nordenskiöldine (CaSn(BO3)2), V_O center, in the growth that favours it most
functional: r²SCAN with HSE06 band edges
remark: further charges may be stable
defect formation energy at mid-gap: 2.32 eV